PbSeSnTe [Pmn2$_{1}$] by DFT-LDA -> minimum optical phonon frequency ω$_{min}$ at the Γ point (imaginary modes negative) 22.52 cm^-1